Computed values

According to HSE06, Ag3SO4F (space group P-43m) ((001) in-plane biaxial strain of -1.2%) has a crystal density of 5.693 g/cm^3, a mean distance to the closest neighbouring atom of 1.924 angstrom, a shortest F–neighbor distance in the first coordination shell of 2.493 angstrom, a first-shell F bond distance (max.) of 2.894 angstrom and a relative change in the (001) interplanar spacing of 2.036 %.
According to PBEsol, Ba2ZrPbO6 (space group C2/m) has a median energy of optical transitions of 7.271 eV.
According to HSE06@PBE, Sn3GeO8 (space group Pmmm) has a computed Eg of 2.61 eV.
According to r2SCAN0, CdSnSTe (space group R3m) (remark: doubtful: it includes the strain energy of another functional's geometry) has a ΔE vs. P21/m order of -1.116 meV atom⁻¹.
At the r2SCAN level, SrCaZr2O6 (space group I-42m) shows a computed Eg of 4.32 eV.
According to WC, Na3NiO2 (space group P42/mnm) (spins ferromagnetic) has a net magnetization of 0.17 μB per atom.
According to rev-vdW-DF2, SbSiSe (space group P4/nmm) has a formation energy per atom of 0.18 eV/atom.
According to SevenNet-0 (machine-learned potential), Ni12SnSi3 (space group P4/mmm) has a C44 of 68.18 GPa, a VRH Poisson's ratio of 0.362, a longitudinal acoustic velocity (polycrystalline average) of 5.646 km s⁻¹, a vt (polycrystal) of 2.626 km s⁻¹ and a Debye temperature ΘD from the average sound velocity of 392.7 K.
At the r2SCAN level, LiSc4Ru2 (space group R-3m) shows a density of states within about 0.2 eV of the Fermi energy of 0.694 states/eV per atom, a Hill-averaged shear modulus GH of 21.26 GPa, an isotropic Young's modulus in the Voigt–Reuss–Hill (VRH) scheme of 59.17 GPa, a C11 of 114.8 GPa, a C12 of 73.13 GPa and a C13 of 81.54 GPa.
At the r2SCAN level, Mg4SnS2Se3 (space group R-3m) shows an effective mass of electrons of 0.39 mₑ.
At the LDA level, AuRhO2 (space group P63/mmc) shows a formation energy per atom of -0.73 eV/atom.
According to SevenNet-l3i5 (machine-learned potential), NbMoSi3C5 (space group P3m1) has a volume per atom of 11.6 Å3/atom.